First-principles data

Formula & Space group & Case & Theory & Remark & Theoretical tensile strength, taken at the first true-stress peak [GPa] & Engineering strain at the peak of the tensile stress–strain curve [%] & Δσ_ideal/σ_ideal(pure host) [%] \\
\hline
molybdenum & Im-3m, #229 & ordered alloy with P substituting for 1 of 16 Mo atoms, neutral Mo15P cell of symmetry Pm-3m, in tension along [100], other stresses relaxed & DFT (PBEsol) & not checked against measurements; earlier instabilities weren't tested & 23.9 & 12.5 & -20.7 \\
copper & Fm-3m, #225 & ordered alloy with Zn substituting for 1 of 16 Cu atoms, neutral Cu15Zn cell of symmetry Im-3m, in tension along [110], other stresses relaxed & DFT (PBEsol) & not checked against measurements; earlier instabilities weren't tested & 5.39 & 7.5 & -5.1 \\